the Wulff shape of rutile (P42/mnm) SnO2, bare, built from the faces (001), (100), (101), (110) / r2SCAN+rVV10 (remark: not checked against measurements) / area share of the (110) faces 38 % / area share of the (100) faces 20 % / area share of the (101) faces 42 % / area share of the (001) faces 0.0 %